First-principles data

GGA-PBEsol run on YbRhIn4 [Pmma] finished: energy to lift an f electron into the empty bands, in the Hubbard-I limit = 0.7 eV
GGA-PBEsol run on ErCoSi2 [Cmcm] finished: energy to lift an f electron into the empty bands, in the Hubbard-I limit = 4.6 eV
GGA-PBEsol run on Ti₂HoNaO₆ [Pmn2₁] finished: energy to lift an f electron into the empty bands, in the Hubbard-I limit = 6.2 eV
GGA-PBEsol run on HgAuYb [P6̄2m] finished: energy to lift an f electron into the empty bands, in the Hubbard-I limit = 0.3 eV
GGA-PBEsol run on SnEuCl₄ [P4/mmm] finished: energy to lift an f electron into the empty bands, in the Hubbard-I limit = 3.1 eV
GGA-PBEsol run on Ti₂Nd₂O₇ [P2₁] finished: energy to lift an f electron into the empty bands, in the Hubbard-I limit = 6.6 eV